Simulation summary

| compound | space group | case | theory | remark | result |
|---|---|---|---|---|---|
| monoclinic ordered In$_{0.5}$Al$_{0.5}$Sb(010) slab | #8 | 5.7 Å thick film | PBE | - | workfunction 4.34 eV |
| SnPtS2Se2 | Pm | sheet, 1 layer | LDA | doubtful | IP 5.54 eV |
| rhombohedral Zn$_{2}$PI | #160 | 2D form, 2L | rev-vdW-DF2 | - | calculated E$_{g}$^dir 0.982 eV |
| orthorhombic ordered Zr$_{0.5}$Ti$_{0.5}$NCl | #25 | - | PBE+D3(BJ) | - | atomic volume 18.0 Å³ per atom |